DFT results

monoclinic Ga4Al6P5Sb5 (Cm) / r²SCAN / E_f: -0.36 eV/atom
tetragonal Sr2La6Li3Mg (I4mm) / PBEsol / E_f: 0.14 eV/atom
Sc3Pd2Al3Si (P-62m) / r²SCAN / E_f: -0.77 eV/atom
Mn2SeSO8 (Amm2) / LDA (remark: doubtful: it includes the strain energy of another functional's geometry) / E_f: -1.35 eV/atom
Pd2Bi2TeSe (P21) / LDA (remark: doubtful: it includes the strain energy of another functional's geometry) / E_f: -0.35 eV/atom
Ni5Pt3Sn8 (C2/m) / PBEsol / E_f: -0.42 eV/atom
monoclinic CaGa4O7 (C2/c) / SevenNet-0 (machine-learned potential) / E_f: -2.13 eV/atom
monoclinic calcium metaniobate (C2/m) / r2SCAN+D3(BJ)-ATM / E_f: -3.12 eV/atom; vs measured: CaNb2O6 (Pbcn): formation enthalpy -2675.2 kJ/mol (298 K)
orthorhombic Y2Co3RhB4C2 (C222) / r²SCAN / E_f: -0.51 eV/atom
monoclinic Cd2Ir2Al3Sn (Cm) / PBEsol / E_f: -0.36 eV/atom
orthorhombic ZrNi6Pt2 (Immm) / SevenNet-0 (machine-learned potential) / E_f: -0.29 eV/atom
tetragonal TiZn (P4/mmm) / MS-B86bl (remark: doubtful: it includes the strain energy of another functional's geometry) / E_f: -0.22 eV/atom
orthorhombic MgInBi (Pnma) / PET-OMat-S (machine-learned potential) / E_f: -0.10 eV/atom
monoclinic PdSnTe4 (P21/c) / MS-B86bl (remark: doubtful: it includes the strain energy of another functional's geometry) / E_f: -0.18 eV/atom
orthorhombic Cd4HgSeTe4 (Imm2) / MS1 / E_f: -0.42 eV/atom
trigonal PdAuIn2 (P-3m1) / BEEF-vdW (remark: doubtful: it includes the strain energy of another functional's geometry) / E_f: -0.28 eV/atom
tetragonal BeHg3Te4 (I-42m) / PET-OMAD-S (machine-learned potential) / E_f: -0.18 eV/atom
Fe2BiSb3F16 (Cm) / HSE06 / E_f: -2.42 eV/atom
monoclinic Ga2Al3P5 (Cm) / HSE06 / E_f: -0.64 eV/atom
monoclinic strontium mononitride (C2/m) / MS1 (remark: doubtful: it includes the strain energy of another functional's geometry) / E_f: -0.50 eV/atom
rhombohedral Ti3VTe8 (R-3m) / rVV10 / E_f: -0.53 eV/atom
monoclinic Ca3Hg2As4 (C2/m) / HSE06 / E_f: -0.79 eV/atom
trigonal InGaSe2 (P3m1), isolated sheet, 1 layer thick / rev-vdW-DF2 / E_f: -0.45 eV/atom
Hf3Se4 (C2/m) / PET-OMat-S (machine-learned potential) / E_f: -1.18 eV/atom
V2GaC (P63/mmc) / HSE06 (remark: doubtful: it includes the strain energy of another functional's geometry) / E_f: -0.64 eV/atom
monoclinic Y2Ag2MgGa2 (C2/m) / r²SCAN / E_f: -0.43 eV/atom
cubic ZrPtZnIn (F-43m) / SevenNet-l3i5 (machine-learned potential) / E_f: -0.54 eV/atom
monoclinic Bi2TeSeS (C2/m) / r²SCAN (remark: doubtful: it includes the strain energy of another functional's geometry) / E_f: -0.38 eV/atom
tetragonal Pd4Pt4Sn (I4/mmm) / optPBE-vdW / E_f: -0.18 eV/atom
cubic Mn3Ge (Pm-3m) / r²SCAN (remark: doubtful) / E_f: -0.07 eV/atom
AgZnCdTlS4 (I-4) / SOGGA / E_f: -0.39 eV/atom
purple plague (AuAl2) / vdW-DF2 (remark: doubtful: it includes the strain energy of another functional's geometry) / E_f: -0.41 eV/atom; vs measured: formation enthalpy -30.2 kcal/mol (298 K)